First-principles data

According to r²SCAN, tetragonal Ru₂CoAl₃ in No. 123 (remark: doubtful: it includes the strain energy of another functional's geometry) has a formation enthalpy of -0.64 eV atom⁻¹.